Simulation summary

When a top Al atom (originally bonded to 3 O and 3 F) carrying 2 NH3 on fluorinated (0001)-oriented alpha-phase Al2O3, fluorine areal density 15.3×10¹⁴ cm⁻² (surface area of 1.37 nm² per cell) is calculated with r2SCAN+rVV10, the Bader partial charge on the aluminum atom is 2.61 e, the total Bader charge of the ligands is 0.10 e, the outward relaxation of the Al atom is 1.63 Å, the smallest bond length linking the aluminum atom to the surface is 1.70 Å and the Nb(Al–surface), remaining is 3.

When a top Al atom (originally bonded to 5 F) carrying 2 H (the surface has 2 F fewer) on α-AlF3(11-20) slab (surface area of 1.39 nm² per cell) is calculated with r2SCAN+rVV10, the Bader partial charge on the aluminum atom is 2.50 e, the total Bader charge of the ligands is -1.49 e, the outward relaxation of the Al atom is 0.07 Å, the smallest bond length linking the aluminum atom to the surface is 1.78 Å and the Nb(Al–surface), remaining is 3.